{"formula": "BaMgC2O6", "sg": "No. 166", "case": "(11-20) facet, t_film = 5.0 Å", "xc": "r2SCAN meta-GGA", "VBM depth below vacuum [eV]": 6.8}
{"formula": "stishovite (SiO2)", "sg": "P42/mnm", "case": "(001) surface, 5.4 Å film", "xc": "HSE06@PBE", "VBM depth below vacuum [eV]": 9.3, "experiment": "SiO2 (amorphous): ionisation energy 9.4 eV"}
{"formula": "trigonal Te", "case": "(0001) facet, t_film = 6.0 Å", "xc": "HSE03", "VBM depth below vacuum [eV]": 5.5, "experiment": "Te (P3121): ionisation energy 4.9 eV (photoemission threshold)"}
{"formula": "alpha-HGaO2", "sg": "No. 62", "case": "(010) facet, t_film = 6.0 Å", "xc": "revTPSS", "VBM depth below vacuum [eV]": 7.4}
{"formula": "AgCu3O2", "sg": "No. 64", "case": "(110) facet, t_film = 8.7 Å", "xc": "GGA-PBEsol", "VBM depth below vacuum [eV]": 5.6}
{"formula": "ordered GaTe0.5Se0.5", "sg": "No. 186", "case": "two-dimensional crystal, N = 2 layers", "xc": "r²SCAN+D3(BJ)", "remark": "doubtful", "VBM depth below vacuum [eV]": 5.0}
{"formula": "β-Ag2Te", "case": "(010) facet, t_film = 9.1 Å", "xc": "r²SCAN+D4", "VBM depth below vacuum [eV]": 4.9}
{"formula": "Be2Cd3S4Te", "sg": "No. 119", "case": "(100) facet, t_film = 3.9 Å", "xc": "PBE+D3(BJ)", "VBM depth below vacuum [eV]": 4.4}
{"formula": "MgCdZn2O4", "sg": "No. 8", "case": "(010) facet, t_film = 6.6 Å", "xc": "PBE+D3(BJ)", "VBM depth below vacuum [eV]": 5.8}
{"formula": "Ga2AlPAs2", "sg": "No. 44", "case": "(010) facet, t_film = 4.0 Å", "xc": "GGA-PBEsol", "VBM depth below vacuum [eV]": 5.4}
{"formula": "MoTe2", "case": "As incorporated on the Te sublattice (As_Te) in a sheet, with 12.5% arsenic", "xc": "r²SCAN+rVV10", "remark": "doubtful", "VBM depth below vacuum [eV]": 5.1}
{"formula": "zinc-blende AlP", "case": "(110) facet, t_film = 15.6 Å", "xc": "GGA-PBEsol", "VBM depth below vacuum [eV]": 5.7}
{"formula": "InS", "case": "two-dimensional crystal", "xc": "DFT-LDA", "VBM depth below vacuum [eV]": 6.6}
{"formula": "CuAsS", "case": "film, in (001) orientation,, ca. 11 Å thick, outermost arsenic exchanged for lithium", "xc": "PBE+D4", "VBM depth below vacuum [eV]": 4.4}
{"formula": "Si3GeSn2", "sg": "No. 44", "case": "(100) facet, H-passivated thin film, t = 8.2 Å", "xc": "HSE06@PBE", "VBM depth below vacuum [eV]": 4.8}
{"formula": "MoSeTe", "sg": "No. 164", "case": "two-dimensional crystal, 1-layer", "xc": "r2SCAN meta-GGA", "remark": "doubtful", "VBM depth below vacuum [eV]": 4.9}